{"compound": "Zr2Pt2TeS2Se5", "space_group": "Pm", "method": "r2SCAN+rVV10", "mean distance from S to its 3 nearest neighbours [Å]": 2.444, "mean distance from Te to its 3 nearest neighbours [Å]": 2.890}
{"compound": "Pb2Ge8SeS3Te6", "space_group": "Cm", "method": "DFT-r2SCAN", "mean distance from S to its 3 nearest neighbours [Å]": 2.609, "mean distance from Se to its 3 nearest neighbours [Å]": 2.636}
{"compound": "FeNb2S6", "space_group": "C2/m", "method": "rVV10", "mean distance from S to its 3 nearest neighbours [Å]": 2.475}
{"compound": "InSb3S2Te4", "space_group": "Pm", "method": "HSE06+D3", "mean distance from S to its 3 nearest neighbours [Å]": 2.640}
{"compound": "Hf2Nb2Se3STe4", "space_group": "P1", "method": "r2SCAN+D3(BJ)", "mean distance from S to its 3 nearest neighbours [Å]": 2.486}
{"compound": "WSeS", "space_group": "Cm", "method": "r2SCAN+D3(BJ)", "mean distance from S to its 3 nearest neighbours [Å]": 2.404, "mean distance from Se to its 3 nearest neighbours [Å]": 2.532}
{"compound": "Ir3S2Te4", "space_group": "C2/m", "method": "DFT-r2SCAN", "mean distance from S to its 3 nearest neighbours [Å]": 2.453}
{"compound": "W4Mo4SeSTe14", "space_group": "P1", "method": "r2SCAN+rVV10", "mean distance from S to its 3 nearest neighbours [Å]": 2.431}